Calculations on a complex of interstitial N and a Sn substitutional in Si (total spin moment of 0 μB in the +1 charge state and 1 μB in the 0 charge state) with HISS (remark: from an extrapolated curve; such barriers missed their lab check, and real ones can be far lower) yield a classical barrier to electron trapping by the defect in charge state +1, from configuration-coordinate curves of 0.60 eV.
With DD-r²SCAN, we obtain for a complex of a N monovacancy and B at the Al position in AlN (total spin moment of 0 μB in the +1 charge state and 1 μB in the 0 charge state) (remark: such barriers missed their lab check, and real ones can be far lower) a classical barrier to electron trapping by the defect in charge state +1, from configuration-coordinate curves of 0.30 eV and a Marcus electron-capture barrier, q = +1 of 0.08 eV.
With DFT-HSE06, we obtain for Tc at the Zr position in monoclinic ZrO2 (total spin moment of 3 μB in the 0 charge state and 2 μB in the -1 charge state) (remark: such barriers missed their lab check, and real ones can be far lower) a classical barrier to electron trapping by the defect in charge state 0, from configuration-coordinate curves of 0.11 eV and a Marcus electron-capture barrier, q = 0 of 0.09 eV.
Calculations on Hg at the Al position in α-Al2O3 (total spin moment of 0 μB in the -1 charge state and 1 μB in the -2 charge state) with DD-r²SCAN (remark: from an extrapolated curve; such barriers missed their lab check, and real ones can be far lower) yield a classical barrier to electron trapping by the defect in charge state -1, from configuration-coordinate curves of 0.01 eV.